{"compound": "In2GaAlSb3As", "space_group": "P1, triclinic", "system": "(001) plane strained biaxially by +2%", "method": "r²SCAN", "computed band gap [eV]": 0.28}
{"compound": "Ti3Pt2PdCu2Al", "space_group": "Amm2, orthorhombic", "method": "SevenNet-l3i5 (machine-learned potential)", "shear modulus (Hill average) [GPa]": 32.39, "Young's modulus (Hill average) [GPa]": 90.41, "Poisson's ratio (Hill average)": 0.396, "longitudinal speed of sound in a polycrystal [km/s]": 4.370, "transverse speed of sound in a polycrystal [km/s]": 1.815, "elastic Debye temperature [K]": 248.4}
{"compound": "WZrSi2", "space_group": "P21/m", "method": "PBEsol", "resistivity at 300 K [μΩ cm]": 80.7}
{"compound": "Ca2LaS3", "space_group": "P-3m1, trigonal", "method": "PBEsol+SOC", "density of states within about 0.2 eV of the Fermi level [states/eV per atom]": 0.260}
{"compound": "NaLi3Cl3Br", "space_group": "Pm-3m", "method": "r²SCAN", "static permittivity": 58.1}
{"compound": "V4InSiC2", "space_group": "P-6m2, hexagonal", "system": "lattice parameters set to V4InGaC2 values", "method": "PBEsol", "resistivity from phonons at 300 K (in the basal plane) [μΩ cm]": 21.48, "resistivity from phonons at 300 K (along c) [μΩ cm]": 107.0, "electron-phonon coupling constant λ": 0.316, "electrons' mean free path at 300 K [nm]": 4.877}
{"compound": "SrPtP", "space_group": "P-6m2, hexagonal", "method": "HISS", "remark": "without LO-TO splitting", "top optical phonon [cm⁻¹]": 316}
{"compound": "ZrTi2SSe5", "space_group": "P3m1, trigonal", "method": "r2SCAN+rVV10", "volume [Å³ per atom]": 22.8}
{"compound": "Pd2Mg3", "space_group": "P-3m1, trigonal", "method": "MACE-MPA-0 (machine-learned potential)", "bulk modulus [GPa]": 62}
{"compound": "ZrTi5Te4", "space_group": "Cmmm, orthorhombic", "method": "optB88-vdW", "remark": "doubtful: it includes the strain energy of another functional's geometry", "energy of formation [eV per atom]": -0.53}
{"compound": "ScTiIr2", "space_group": "Cmmm, orthorhombic", "system": "lattice parameters set to ScHfIr2 values", "method": "mBEEF", "density of states within about 0.2 eV of the Fermi level [states/eV per atom]": 0.616, "mean Fermi velocity [10⁵ m/s]": 3.925}
{"compound": "ZrTaC", "space_group": "R3m, rhombohedral", "system": "lattice parameters set to TiTaC values", "method": "r²SCAN", "remark": "without LO-TO splitting", "top optical phonon [cm⁻¹]": 712}
{"compound": "AgAuNi10", "space_group": "C2/m, monoclinic", "method": "HSE06", "remark": "doubtful: the cell isn't fully relaxed", "energy of formation [eV per atom]": -0.04}
{"compound": "Ti2GaSb3", "space_group": "P-4m2, tetragonal", "method": "r²SCAN", "density of states within about 0.2 eV of the Fermi level [states/eV per atom]": 0.439, "Drude plasma energy (mean over directions) [eV]": 3.550, "Drude plasma energy (in the basal plane) [eV]": 4.183, "Drude plasma energy (along c) [eV]": 1.679, "resistivity times mean free path, ρλ (mean over directions) [10⁻¹⁶ Ω m²]": 20.68, "resistivity times mean free path, ρλ (in the basal plane) [10⁻¹⁶ Ω m²]": 14.97}
{"compound": "BeAl2SiN4", "space_group": "I-42m, tetragonal", "method": "PBEsol", "remark": "without LO-TO splitting", "top optical phonon [cm⁻¹]": 802}
{"compound": "Al3PAs2", "space_group": "Imm2, orthorhombic", "method": "mBJ", "hole mass (harmonic mean over directions) [m_e]": 0.386}